Simulation summary

In experiments on BaSe (Fm-3m), the formation enthalpy is -89 kcal/mol, or -1.93 eV/atom (298.15 K). At the r²SCAN level, rock salt BaSe (spin-paired calculation) shows a ΔEf of -2.39 eV per atom.
At the r2SCAN0 level, BeF2 in P21/c, #14 shows a magnetic moment of 0.00 Bohr magnetons per atom.
According to r²SCAN, Sr2MoO5 in C2/m, #12 has a magnetic moment of 0.00 Bohr magnetons per atom.
According to r²SCAN, Sr5Ru3 in I4/mcm has an average volume per atom of 30.8 Å³ per atom.
At the r2SCAN+U level, CuBe3O4 in I-42m, #121 shows an average volume per atom of 7.9 Å³ per atom.
At the r²SCAN level, V2WO8 in Cm, #8 shows an average discharge voltage to a 0.05 V cutoff vs. Li metal of 1.32 V, a specific capacity for lithium down to 0.05 V of 1037 mAh/g and a relative volume change upon reaction with lithium down to 0.05 V of 64 %.
According to r2SCAN+U, CaCrMoO4 in Pmmn, #59 has a mass density of 4.75 g/cm^3 and an energy above the convex hull of competing phases of 56 meV/atom.
According to r²SCAN, Ho3Ru3InGa8(111) in Pm-3m, #221 has a γ_surf of 1.56 J m⁻².
At the r²SCAN level, NaZnBi6 in R3m, #160 shows a ΔEf of -0.08 eV per atom.
According to r²SCAN, GeSeS2(110) in P212121, #19 has a γ_surf of 0.28 J m⁻².
According to r²SCAN, AuScO in P-1 has a mass density of 9.68 g/cm^3, an energy above the convex hull of competing phases of 103 meV/atom, a cohesive energy of 5.78 eV per atom and a Fermi-level density of states of 0.18 per eV per atom.
Experimentally, HfC (Fm-3m) has a bulk modulus of 241 GPa (298 K). At the r²SCAN level, rock salt HfC shows a bulk modulus of 246 GPa.
According to r2SCAN+U, ZnCoO2 in I-42d, #122 has an average volume per atom of 11.9 Å³ per atom.
Experiment gives CuO (tenorite, C2/c) a density of 6450 kg/m³. According to r2SCAN+U, CuO in R-3c, #167 has a mass density of 5.14 g/cm^3 and an energy above the convex hull of competing phases of 66 meV/atom.
According to PET-MAD, harmonic, on a structure that the potential relaxed and DFT didn't, Au2HfS3 in P-3m1, #164 has a MLIP-predicted lowest ω_opt(Γ) (< 0 if imaginary) of -5 cm-1, a highest Γ-point phonon frequency without LO-TO splitting (machine-learning potential) of 395 cm-1, a lowest phonon frequency at cell-doubling wavevectors from a machine-learning potential (negative if imaginary) of -5 cm-1 and a phonon ω_max (MLIP) of 395 cm-1.
According to r2SCAN+rVV10, YZrAsS5 in P-1 has a ΔEf of -1.45 eV per atom.
At the r²SCAN level, the (110) surface of Mg2Pd2H in Cmce shows a workfunction of 3.58 eV.
According to r²SCAN, Sc10Mg2Co7B16 in P6/mmm, #191 has a ΔEf of -0.55 eV per atom.
At the r²SCAN level, WMo2C3 in P-62m shows a ΔEf of -0.16 eV per atom.
According to r²SCAN, Ca2WAl in Pmma has a magnetic moment of 0.00 Bohr magnetons per atom.
At the r²SCAN level, YAuRu2O6 in Cm, #8 shows a mass density of 7.59 g/cm^3, an energy above the convex hull of competing phases of 167 meV/atom, a cohesive energy of 5.29 eV per atom and a Fermi-level density of states of 0.38 per eV per atom.
Experiment gives BaPbO3 (perovskite type) a density of 8.352 g/cm³ (X-ray cell volume). According to r²SCAN, BaPbO3 in Imma, #74 has a mass density of 8.26 g/cm^3, an energy above the convex hull of competing phases of -30 meV/atom and a cohesive energy of 4.59 eV per atom.
At the r²SCAN level, LuCoC in P42/mmc, #131 shows a max. atomic moment of 1.31 μ_B, a magnetization of 0.00 T, an absolute DOS spin polarization at EF of 0.00 % and an energy change from FM to the most stable non-FM ordering of -55 meV per magnetic atom.
At the r2SCAN fit to orders, Monte Carlo level, Cd3CoCr8S16 in P63mc (transition: Curie) shows a TC (energy-mapping method) of 281 K.